Computed values

Crystal  Space group  Case  Functional  Remark  Result
α-quartz SiO₂  P3₂21  pair made of an O vacancy defect and a Ge-for-Si substitution (VO–GeSi), spin magnetic moments of 0 and 1 μB in charge states +2 and +1, respectively  hybrid DFT (HSE06)  one charge is never the lowest (negative U); an unsure charge correction; such energies were too low in their lab check  vertical emission energy for radiative capture of an electron by the defect in charge state +2 2.44 eV; vertical optical transition energy for electron ionization at q = +1 7.64 eV; Eem^vert (h⁺ capture, initial q = +1) 0.18 eV; vertical optical ionization energy, hole to the valence band, initial charge state +2 5.39 eV
monoclinic HfO2  P21/c  Nb on Hf's site next to a vacancy of O, charge -1, spin 1, on the O site with 4 Hf at a mean 2.20 Å, about C1 symmetry, nucleus: O with 3 Hf at 2.14 to 2.17 Å and 1 Nb at 2.24 Å, 2.24 Å from the atom with the most spin  PBEsol on HSE06 geometries  -  a_iso(¹⁷O) 1.37 MHz; A_dip(¹⁷O) (A∥ = A_iso + 2A_dip) 1.91 MHz; local spin population from Voronoi analysis 0.070 electrons